CsCl-type LiHg | PBE | DOS within ~0.4 eV of EF 0.325 states/eV per atom
TiVWNbO8 (space group Pmmm, orthorhombic) | rSCAN | DOS within ~0.4 eV of EF 0.424 states/eV per atom | spin polarization near the Fermi level 58.24 % | largest on-site spin moment 1.756 μ_B
rhombohedral elemental antimony (space group R-3m, rhombohedral), neutral H in an interstitial position (H_i), 32-site supercell | PBEsol (remark: doubtful) | DOS within ~0.4 eV of EF 0.274 states/eV per atom
Ta5Sb2As2 (space group C2/m, monoclinic) | revPBE | DOS within ~0.4 eV of EF 0.363 states/eV per atom
Be3Cu intermetallic (space group C2/m, monoclinic), neutral Cu-site vacancy (VCu), 24-site supercell | LDA | DOS within ~0.4 eV of EF 0.178 states/eV per atom
tantalum niobium carbide Ta2NbC3 (space group P-3m1, trigonal), neutral Nb-site vacancy (VNb), 24-site supercell | optB88-vdW | DOS within ~0.4 eV of EF 0.281 states/eV per atom
W3Mo2Ge4Si6 (space group I4mm, tetragonal) | rSCAN | DOS within ~0.4 eV of EF 0.149 states/eV per atom
PdNi (space group C2/m), Ag substituting for Ni, 12.5% Ag | PBEsol | DOS within ~0.4 eV of EF 1.400 states/eV per atom | spin polarization near the Fermi level -57.65 % | total spin moment ms of the cell 7.289 μ_B | largest on-site spin moment 0.831 μ_B
TiMoSe2Te2 (space group P3m1, trigonal), neutral Te-site vacancy (VTe) (next to 3 Ti), 24-site supercell | r2SCAN+D3(BJ) | DOS within ~0.4 eV of EF 0.206 states/eV per atom
Pd2Ni2AuIn5 intermetallic (space group Pm, monoclinic) | PBEsol | DOS within ~0.4 eV of EF 0.421 states/eV per atom
Sn3SiGe2 (space group Imm2, orthorhombic), substitutional As on the Ge site (AsGe) (next to 2 Ge and 2 Sn), 25% As substitution | rSCAN | DOS within ~0.4 eV of EF 0.194 states/eV per atom
CSi3 (space group R-3m, rhombohedral), substitutional H on the C site (HC), 1 out of 8 | PBE (remark: doubtful) | DOS within ~0.4 eV of EF 0.218 states/eV per atom
hafnium titanium iridium silicide HfTiIr2Si4 (space group Pm, monoclinic), substitutional Zn on the Si site (ZnSi) (site 4 of 4), (001) biaxial strain ε∥ = +2% (ordered-cell indexing), 12.5% Zn | optB88-vdW | DOS within ~0.4 eV of EF 0.495 states/eV per atom
TiCuAl2 intermetallic (space group P4/mmm, tetragonal), neutral Ti-site vacancy (VTi), 32-site supercell | PBEsol | DOS within ~0.4 eV of EF 0.483 states/eV per atom
MoPtNi intermetallic (space group Imm2, orthorhombic), neutral Mo antisite on the Ni site (MoNi), 27-site supercell | r²SCAN | DOS within ~0.4 eV of EF 0.687 states/eV per atom
barium platinum phosphide BaPtP (space group P2_13, cubic), substitutional Se on the P site (SeP), 1 out of 8 | PBE | DOS within ~0.4 eV of EF 0.414 states/eV per atom